Simulation summary

According to DFT-PBE, La4O4SeS (C2/c, no. 15) has a V/N of 20.4 A^3/atom.
At the r2SCAN+rVV10 level, Ta2S3 (P-31m, no. 162) shows a V/N of 17.5 A^3/atom.
According to DFT-r2SCAN, double perovskite La2MgPtO6 has a V/N of 12.5 A^3/atom.
At the DFT-PBE level, Ni2TiAl (Fm-3m) shows a V/N of 12.8 A^3/atom.
At the r2SCAN+U level, BeCrF5 (C2, no. 5) shows a V/N of 12.7 A^3/atom.
At the DFT-r2SCAN level, Ba3Sc4O9 (R-3) shows a V/N of 14.4 A^3/atom.
At the DFT-r2SCAN level, KLiFe2O4 (P6322) shows a V/N of 15.4 A^3/atom.
According to r2SCAN+U, SrCrO2 (Amm2, no. 38) has a V/N of 14.3 A^3/atom.